DFT results

CCCHO* → CHCC* + O* on Mo(111)
functional: rev-vdW-DF2
remark: this method missed its lab check
activation barrier from the adsorbed reactant: 0.48 eV

perovskite-type SrSnO₃, (110)-oriented film under 0% biaxial strain, Pnma phase, pseudocubic axes with a ≤ b
functional: PBEsol on r2SCAN+rVV10 geometries
remark: not checked against measurements; functionals give different space groups
mean Born effective charge of O along a: -2.26 e
mean Born effective charge of O along b: -2.28 e
mean Born effective charge of O along c: -2.27 e

freestanding Hf₀.₅Zr₀.₅O₂ membrane with (101) faces and 8 cation layers, derived from the polar oIII polymorph (Pca2_1), polarization along c, alternating Hf and Zr planes, 1 Cl⁻ adsorbed on the positive surface and as many H⁺ on the negative surface per 37 Å² cell
functional: HSE06 on r2SCAN+rVV10 geometries
remark: not checked against measurements; sensitive to the arrangement of H; the k-mesh can miss a band edge
ionisation energy (polarization's positive face): 7.99 eV
ionisation energy (polarization's negative face): 6.53 eV
electron affinity (polarization's positive face): 2.85 eV
electron affinity (polarization's negative face): 1.38 eV
theoretical band gap (counting any surface states): 5.15 eV

Al₃Ti (I4/mmm), random distribution of aluminum vacancies, D0₂₂ structure, 12.0 defects per 100 lattice sites, i.e. 16% of the Al sublattice, static lattice, directionally averaged
functional: PBEsol + Kubo-Greenwood
remark: not checked against measurements; the lattice partly rebuilt itself on relaxing; a cell changed shape, which a film might not allow; not fully relaxed
residual resistivity: 147 μΩ cm
residual resistivity per defect concentration: 12 μΩ cm per % of sites

amorphous In-Ga oxide (In:Ga = 1:2), In atom (neighbours O at 1.99, 2.07, 2.13 and 2.27 Å; nearest metal Ga at 3.00 Å; 2.29 Å from the defect) at an O vacancy (charge +1; the missing O was bonded to 4 In; nearest metals In at 2.2 Å, In at 2.3 Å, In at 2.3 Å, Ga at 3.3 Å and Ga at 3.6 Å)
functional: HSE06 on r2SCAN geometries
remark: not checked against measurements; a learned potential made the glass; it may ionize in a larger cell; this method's Ga and In couplings were 30 to 70% too small in two measured radicals; the isotropic part lacks core polarization; this form is never the stable one in HSE06
isotropic ¹¹⁵In hyperfine coupling: 1263 MHz
principal ¹¹⁵In hyperfine value (smallest in size): 1229 MHz
principal ¹¹⁵In hyperfine value (middle in size): 1234 MHz
principal ¹¹⁵In hyperfine value (largest in size): 1325 MHz

a free-standing (-201) film of 8 cation layers cut from θ (C2/m) Al2O3, indexed on a 11.8 × 2.9 × 5.6 Å cell, bare
functional: r2SCAN on r2SCAN+rVV10 geometries
remark: not checked against measurements
surface energy (mean of both faces): 1.43 J/m²
energy relative to the bulk α (corundum, R-3c) phase: 283.5 meV per cation
energy of the crystal that it was cut from relative to the bulk α (corundum, R-3c) phase: 54.6 meV per cation
magnitude of the difference between its faces' vacuum levels: 0.00 eV

an isolated pair of neutral Cd and Au atoms, lowest electronic state found, spin-unrestricted
functional: scalar-relativistic r2SCAN
expectation value of S² (0.9 Å apart): 0.75
expectation value of S² (1 Å apart): 3.76
expectation value of S² (1.1 Å apart): 3.76
expectation value of S² (1.2 Å apart): 0.76
expectation value of S² (1.3 Å apart): 0.76
expectation value of S² (1.4 Å apart): 0.76

B3 AlP, Zr dopant on an Al site (Zr_Al)
functional: r2SCAN with HSE06 band edges + a polaron self-interaction correction
remark: this method missed its lab check on levels
zero phonon line (hole capture at charge 0): 1.70 eV
relaxation energy (hole capture at charge 0): 0.13 eV
emission width at 300 K (hole capture at charge 0): 0.20 eV

TiN(111) covered by a complete O layer continuing the N sublattice, with H on one third of the O atoms, acetylacetone (enol) adsorbed, surface cell area 0.93 nm²
functional: r2SCAN+rVV10
shortest distance from the molecule's O to the surface's H: 1.70 Å
net Bader charge of the adsorbed molecule: 0.03 e

CH₃C(CH₂)(CH₃)N* → CH₃C(CH₂)CH₃* + N* on the Mo/N-terminated β-Mo₂N(001) surface
functional: r2SCAN+rVV10//rev-vdW-DF2
remark: not checked against measurements
reaction energy (each species adsorbed separately): -0.46 eV

interstitial H at the metastable form of the coincidence interface of Al-terminated θ-CuAl2(001) with Ta-terminated WC-type TaN(0001), preferred interstitial site, one solute in every 1.08 nm², 3:15 surface cells coincident, 15° twist, TaN lattice strained by 0.1% and -3.7%
functional: r2SCAN
remark: not checked against measurements; an idealized interface, with no sites tried inside the TaN; the clean interface may be only metastable
segregation energy from an interstitial site in bulk CuAl2 (negative if bound): -0.42 eV

amorphous Ta₂O₅ with 4.7 OH/nm², reaction O-H* + MoO2Cl2 → O-MoO2Cl* + HCl at a full inhibitor layer of acetic acid (bound by AcOH + OH* → C2H3O2* + H2O; 3.9 per nm²), less one molecule per cell,, cell footprint 1.27 nm², gas pressure set to 10 Pa
functional: transition-state theory on r2SCAN+rVV10
remark: not checked against measurements; from a constrained structure, not a true saddle; one patch of a glass that a learned potential made; other bonds change too; the slab has a lower form; with estimated vibrations
log10 of the net rate per site in s⁻¹, ignoring competing reactions (250 °C): 0.8
log10 of the net rate per site in s⁻¹, ignoring competing reactions (400 °C): 2.3
log10 of the net rate per site in s⁻¹, ignoring competing reactions (550 °C): 1.7

the reaction SiIOC(CH3)(CHC(CH3)(O))* → acac* + SiI* on Ru/Si-terminated CsCl-type RuSi(110), acac: acetylacetonate
functional: optB88-vdW//rev-vdW-DF2
remark: the same calculation in rev-vdW-DF2 missed its lab check
activation barrier from the adsorbed reactant: 0.55 eV

gas-phase dissociative electron attachment e⁻ + pyrimidine → C4H3N2⁻ (SMILES [c]1cncnc1) + H
functional: B2GP-PLYP-D3(BJ)//ωB97X-D3(BJ)
remark: not checked against measurements
thermochemical threshold energy at 0 K: 3.03 eV

gas-phase reaction V(OMe)4 + H2O → V(OH)(OMe)3 + MeOH
functional: CCSD(T)//PBE0-D3(BJ)
remark: not checked against measurements
reaction enthalpy at 298 K: 15.1 kJ/mol

amorphous In-Ga-Zn oxide (In:Ga:Zn = 10:1:1), Ga atom (bonded to 4 O at 1.80 to 1.88 Å) (the lower in coupling of 2 such), defect-free, quenched sample 4
functional: r2SCAN with semicore states
remark: such values missed their lab check; a learned potential made the glass
quadrupole coupling C_Q of ⁷¹Ga: -14.9 MHz